First-principles data

Crystal & Case & Method & Remark & Weakening of adsorption relative to the clean surface (positive if weaker) [eV] \\
\hline
HCO adsorbed on Ru(0001) precovered with 1.3 chd per nm² & 1.59 nm² cell, chd: 1,3-cyclohexadiene & optB88-vdW//rev-vdW-DF2 & the same calculation in rev-vdW-DF2 missed its lab check on clean surfaces; an adsorbed state may be short-lived; the search may have missed a lower arrangement of the layer; the clean surface's cell may differ in width & -0.06 \\
NO adsorbed on the (111) surface of rhodium precovered with 1.3 hfac per nm² & 1.57 nm² cell, hfac: hexafluoroacetylacetonate & optB88-vdW//rev-vdW-DF2 & the same calculation in rev-vdW-DF2 missed its lab check on clean surfaces; the clean surface's cell may differ in width & 0.01 \\
SiH3N(CH3)2 adsorbed on Si-terminated tetragonal WSi2(112) precovered with 4.8 CH3 per nm² & 1.24 nm² cell & optB88-vdW//rev-vdW-DF2 & the same calculation in rev-vdW-DF2 missed its lab check on clean surfaces; it binds differently on the clean surface & 0.90 \\
MoCp(CO)2(NO) adsorbed on Mo(321) precovered with 10.8 O per nm² & 1.67 nm² surface supercell & optB88-vdW//rev-vdW-DF2 & the same calculation in rev-vdW-DF2 missed its lab check on clean surfaces; it may split as it lands & 3.07 \\